{"compound": "CsCaInS3", "space_group": "No. 63", "method": "r²SCAN+rVV10", "m*_DOS (electrons) [m_0]": 0.40, "effective density of states in the conduction band at 300 K [cm^-3]": 6.4e+18, "energy of the next conduction band above the lowest one [eV]": 0.52, "hole effective mass [m_0]": 1.6, "DOS effective mass m*_DOS (holes) [m_0]": 3.7, "valence band effective density of states N_v at 300 K [cm^-3]": 1.8e+20}
{"compound": "C13H14N4O4", "space_group": "No. 2", "method": "r²SCAN+rVV10", "m*_DOS (electrons) [m_0]": 8.1, "effective density of states in the conduction band at 300 K [cm^-3]": 5.8e+20, "energy of the next conduction band above the lowest one [eV]": 0.10, "hole effective mass [m_0]": 10, "DOS effective mass m*_DOS (holes) [m_0]": 7.8, "valence band effective density of states N_v at 300 K [cm^-3]": 5.5e+20}